r²SCAN gives LaHfNi2Ge2 (space group P-3m1) (on the lattice of LaTiNi2Ge2) a mean nearest-neighbour distance of 2.559 Å and an average distance from the Hf site to its 12 nearest neighbors of 2.743 Å.